DFT results

Cu_Ta substitutional defect in amorphous Ta4N5, mean over sites | RPBE on r2SCAN geometries (remark: not checked against measurements; a learned potential made the glass; some hops differ from the host atom's; only 1 site gave a value; sites were chosen for an easy hop of the host's atom) | E_bind to an adjacent Ta vacancy (> 0 for attraction) -0.77 eV
P_Ta substitutional defect in amorphous Ta50N32O18, mean over sites | DFT (r2SCAN) (remark: not checked against measurements; a learned potential made the glass; some hops differ from the host atom's; sites were chosen for an easy hop of the host's atom) | E_bind to an adjacent Ta vacancy (> 0 for attraction) -0.29 eV
Re_Ta substitutional defect in amorphous Cu50Ta50, mean over sites | RPBE on r2SCAN geometries (remark: not checked against measurements; a learned potential made the glass; only 1 site gave a value; sites were chosen for an easy hop of the host's atom) | E_bind to an adjacent Ta vacancy (> 0 for attraction) -0.53 eV | energy barrier for hopping into an adjacent Ta vacancy 1.48 eV